formula; space group; system; theory; remark; result
trigonal Al2GaP3; P31m, no. 157; (10-10) surface plane, 5.8 Å film; HSE; -; CBM depth below vacuum 4.27 eV
triclinic Ag4Cd2SSeSi2Te6; P1, no. 1; -; PBE0; doubtful: it includes the strain energy of another functional's geometry; mixing enthalpy with respect to P1 Ag2CdSiSTe3 and P1 Ag2CdSiSeTe3 -3.543 meV atom⁻¹